Formula; Space group; System; Theory; Remark; Result; experimental value
Sc3TeS; P21/m, No. 11; -; r²SCAN; -; incompressibility 79 GPa; -
ZrCoZn; Imma; -; r²SCAN; -; "maximum magnetic moment on an individual atom 1.68 μ_B; magnetisation μ0M 0.22 T; Fermi-level spin polarization magnitude 4 %; ferromagnetic stabilization energy relative to the lowest competing magnetic order 46 meV per magnetic atom"; -
Zr3Ru4Ga; P4/mmm; -; r²SCAN; -; E_f -0.66 eV atom⁻¹; -
Ti2CN; R-3m, No. 166; -; the RPA on formation and cohesion (on r²SCAN's orbitals); from hcp Ti; ΔEf^RPA -1.38 eV atom⁻¹; -
Tb5Ge3C; P63/mcm, No. 193; -; r²SCAN; -; E_f -0.86 eV atom⁻¹; -
Ni20Sn3B6; Fm-3m; (110) surface, no spin; RPBE; -; surface formation energy 1.64 J/m²; -
W5MnB18; P3m1, No. 156; -; LDA; -; E_f -0.27 eV atom⁻¹; -
double perovskite La2MgGeO6; -; -; a search for surface states (r²SCAN); may differ on a face or cut of like energy; "computed extent of unoccupied surface states into the band gap 0.77 eV; computed extension of filled surface states into the gap from the valence band edge 0.30 eV; computed total extent of surface states into the band gap 1.07 eV"; -
Mg2ZnSb2; P3m1, No. 156; -; r²SCAN; -; net magnetization 0.00 μB per atom; -
Zr2Rh5Si3; Cmc21, No. 36; (010) facet; the study of adsorption in HSE06 (starting from r²SCAN's structures); -; CO adsorption energy (HSE06) -1.834 eV; -
ScNi5; P6/mmm, No. 191; (10-10) facet; r²SCAN; -; Ead (intact H2O, r2SCAN) -0.89 eV; -
cubic pyrochlore yttrium pyrogermanate; -; Zn-for-Y substitution; the study of a defect (r²SCAN, against HSE06's band edges, with one trapped carrier's self-interaction removed); -; defect formation energy at mid-gap under the most favorable growth conditions 0.25 eV; -
RbLiNd2Mo4O16; C2/c, No. 15; -; r²SCAN; -; E_f -2.61 eV atom⁻¹; -
B1 niobium(IV) carbide; -; spin polarisation off; r²SCAN; -; E_f -0.64 eV atom⁻¹; NbC (NaCl type, Fm-3m): formation enthalpy = -33 kcal/mol (298 K)
Hf2V3Co; R-3m, No. 166; (02-21) facet, spin polarisation off; r²SCAN; -; surface formation energy 2.64 J/m²; -
Pb2TiO4; Pnma, No. 62; start: r²SCAN; GW (G₀W₀@r²SCAN); -; computed energy gap 3.92 eV; -
BiScO4; P2/c, No. 13; (101) facet; band alignment in G0W0 (on r²SCAN's bands); about 1.3 eV less on a face of like energy; "IP (G0W0) 8.02 eV; E_vac − E_CBM (G_0W_0) 5.30 eV; G₀W₀ hole barrier Φh from Si at the lowest-energy surface 2.09 eV"; -
MgHg2ZnTe4; I-4, No. 82; -; r²SCAN+rVV10; -; volume per atom 32.6 A^3/atom; -
Ag2CdSiTeSe3; Cm, No. 8; -; the study of doping limits (r²SCAN+rVV10, against HSE06's band edges); -; "upper limit of the Fermi level under n-type doping, measured down from the CBM 0.57 eV; p-type Fermi level limit above Ev 0.06 eV; lesser of the p-type doping limit above EV and the n-type doping limit below EC 0.06 eV"; -
TaXe8I7F56; I4, No. 79; -; HSE06; -; computed energy gap 4.71 eV; -
CsTmZnTe3; Cmcm; (130) surface; r²SCAN+rVV10; perhaps lowered by a distortion; surface formation energy 0.36 J/m²; -
AgCu2PSe4; I-42m; (102) surface, slab: large; r²SCAN; -; "H adsorption energy (r2SCAN) -0.51 eV; Cl adsorption energy (r2SCAN) -0.53 eV; E_ads(H) − E_ads(Cl) (r2SCAN) 0.01 eV"; -
MnGe2Se4; P-1; -; r²SCAN+rVV10; -; "density ρ 4.89 g/cc; ΔE vs. competing phases 61 meV atom⁻¹; E_coh 3.60 eV atom⁻¹"; -
MgMoN2; P63/mmc, No. 194; (0001) facet; PBEsol; -; surface formation energy 2.60 J/m²; -
Mg3Rh4B2; P2/m; -; r²SCAN; -; incompressibility 139 GPa; -
Mg7Pt2Au2; Imm2, No. 44; (132) facet; r²SCAN; -; surface formation energy 1.05 J/m²; -
Ni5GaAl2; I4/mmm, No. 139; -; r²SCAN; -; incompressibility 188 GPa; -
MgIn2GeN4; Pmn21, No. 31; -; r²SCAN; -; net magnetization 0.00 μB per atom; -
Zr4FeZn3; P4/mmm; (001) surface; RPBE; -; Ead of H using RPBE -0.59 eV; -
MnCoB3; Cmcm, No. 63; -; r²SCAN; -; net magnetization 0.00 μB per atom; -
Cs2Gd6N2Te7; C2/m, No. 12; -; r²SCAN+rVV10; -; volume per atom 33.2 A^3/atom; -
Cs2In7Sb; P-4m2, No. 115; -; r²SCAN+rVV10; -; volume per atom 32.3 A^3/atom; -